Simulation summary

When ZrWN2 in P4/mmm, no. 123 is calculated with DFT (PBEsol), the volume is 10.8 Å³ per atom.